{"formula": "OsAl", "sg": "Pm-3m", "case": "interstitial Br, most stable site, Br next to 2 Al and 4 Os", "xc": "r2SCAN", "shortest Br-Al distance [Å]": 2.20, "shortest Br-Os distance [Å]": 2.36, "distance of Br from the nearest ideal Al site [Å]": 1.50}